Calculated properties

Fm-3m SrSe(100) on Fm-3m ZrO2(111), fit 2; r²SCAN+rVV10 with HSE06 band edges; valence-band offset (SrSe minus ZrO2): 2.30 eV; conduction-band offset (SrSe minus ZrO2): 0.244 eV
cubic NaBr(100) on rhombohedral RbLaO2(10-14); r²SCAN+rVV10 with HSE06 band edges; valence-band offset (NaBr minus RbLaO2): -1.98 eV; conduction-band offset (NaBr minus RbLaO2): -1.39 eV
cubic SrTiO3(100) on hexagonal CuScO2(11-20); r²SCAN+rVV10 with HSE06 band edges; valence-band offset (SrTiO3 minus CuScO2): -1.36 eV; conduction-band offset (SrTiO3 minus CuScO2): -1.67 eV
tetragonal ZnSnP2(110) on cubic ZnSe(110); r²SCAN+rVV10 with HSE06 band edges; valence-band offset (ZnSnP2 minus ZnSe): 0.539 eV; conduction-band offset (ZnSnP2 minus ZnSe): -0.0861 eV